Simulation summary

According to r2SCAN, hexagonal YGaO3 in P63cm has a net magnetic moment of 0.00 μB per atom. At the r2SCAN level, VCoGe(111) in Pnma shows a work function of 4.34 eV. According to r2SCAN, Ca2Pt7AlP3 in I-4m2 has a shear modulus of 57 GPa and a Young's modulus of 153 GPa. At the r2SCAN+U level, LaCr8Ti7F48 in R-3 shows a bulk modulus of 31 GPa.